| crystal | space group | system | functional | V/N [Å³/atom] |
|---|---|---|---|---|
| Ti<sub>5</sub>NbCu<sub>6</sub> | No. 71 | - | r2SCAN+SOC | 14 |
| YAuOS | Cmme | +2% biaxial strain in the (001) plane | PET-OMat-S+D3(BJ) (machine-learned potential) | 17 |